{"formula": "Pd6SbTe2", "sg": "I4mm", "case": "at p = 10 GPa", "xc": "r²SCAN-L", "D(E) averaged from about 0.2 eV below to about 0.2 eV above E_F [states/eV per atom]": 0.567}
{"formula": "Pd7Cu2", "sg": "C2/m", "xc": "DFT-r2SCAN", "D(E) averaged from about 0.2 eV below to about 0.2 eV above E_F [states/eV per atom]": 1.220}
{"formula": "Sr2Au3AlGe4", "sg": "P-4m2", "xc": "DFT-PBEsol", "D(E) averaged from about 0.2 eV below to about 0.2 eV above E_F [states/eV per atom]": 0.305}
{"formula": "Al3NAs2", "sg": "P-3m1", "xc": "DFT-PBEsol", "D(E) averaged from about 0.2 eV below to about 0.2 eV above E_F [states/eV per atom]": 0.279}
{"formula": "MgY2", "sg": "I4/mmm", "xc": "r²SCAN+rVV10", "D(E) averaged from about 0.2 eV below to about 0.2 eV above E_F [states/eV per atom]": 1.283, "average v_F [10⁵ m/s]": 2.172}
{"formula": "Zr3O", "sg": "P6_322", "case": "-0.5% (0001) biaxial strain", "xc": "DFT-PBEsol", "D(E) averaged from about 0.2 eV below to about 0.2 eV above E_F [states/eV per atom]": 0.706, "elastic strain energy [meV per atom]": 0.706, "direction-averaged in-plane stress σ_ip (positive for tension) [GPa]": -1.272}
{"formula": "Ni3Co", "sg": "P6_3/mmc", "lab value": "Ni3Co (Fm-3m): ordered moment 1.9 μB (for Co, neutron diffraction)", "xc": "PBEsol+SOC", "D(E) averaged from about 0.2 eV below to about 0.2 eV above E_F [states/eV per atom]": 1.522, "highest spin magnetic moment among all atomic sites [μB]": 1.722, "largest magnitude of the atomic orbital moment μ_L [μB]": 0.082}
{"formula": "Ti3Mo3CN2", "sg": "P31m", "xc": "DFT-PBEsol", "D(E) averaged from about 0.2 eV below to about 0.2 eV above E_F [states/eV per atom]": 0.374, "shear modulus (VRH average) [GPa]": 134.6, "polycrystalline Young's modulus (Hill) [GPa]": 340.6, "elastic stiffness constant C11 [GPa]": 472.4, "elastic stiffness constant C12 [GPa]": 111.6, "elastic stiffness constant C13 [GPa]": 139.5}
{"formula": "Pd3InSn2", "sg": "P-6m2", "case": "at p = 2 GPa", "xc": "DFT-PBEsol", "D(E) averaged from about 0.2 eV below to about 0.2 eV above E_F [states/eV per atom]": 0.479}
{"formula": "Cu3Ag", "sg": "I4/mmm", "xc": "r²SCAN+SOC", "D(E) averaged from about 0.2 eV below to about 0.2 eV above E_F [states/eV per atom]": 0.280, "average v_F [10⁵ m/s]": 11.33}
{"formula": "MnRhAgSn", "sg": "F-43m", "xc": "r²SCAN+SOC", "D(E) averaged from about 0.2 eV below to about 0.2 eV above E_F [states/eV per atom]": 0.450, "highest spin magnetic moment among all atomic sites [μB]": 4.081, "largest magnitude of the atomic orbital moment μ_L [μB]": 0.009}
{"formula": "Mg2CdSnSe4", "sg": "Pmm2", "xc": "DFT-PBEsol", "D(E) averaged from about 0.2 eV below to about 0.2 eV above E_F [states/eV per atom]": 0.098, "shear modulus (VRH average) [GPa]": 33.59, "polycrystalline Young's modulus (Hill) [GPa]": 85.66, "ν (Hill average)": 0.275, "aggregate compressional wave velocity V_P [km/s]": 4.434, "aggregate shear-wave velocity V_S [km/s]": 2.471}